Computed values

1. cobalt monosilicide (space group No. 194), NiAs-type starting geometry: GFN1-xTB (tight binding) energy relative to the P213 phase -4.24 meV per atom
2. RuSi (space group P63/mmc): PET-OMAD-S (machine-learned potential) energy relative to the P213 phase 288.6 meV per atom
3. iron monosilicide (space group No. 194), wurtzite input cell: CHGNet 0.3.0 (machine-learned potential) energy relative to the P213 phase 713.6 meV per atom
4. nickel monosilicide (space group No. 216): LDA (remark: doubtful: it includes the strain energy of another functional's geometry) energy relative to the P213 phase 824.6 meV per atom
5. fluorite silica: PBEsol (remark: doubtful: it includes the strain energy of another functional's geometry) energy relative to the P213 phase 1080 meV per atom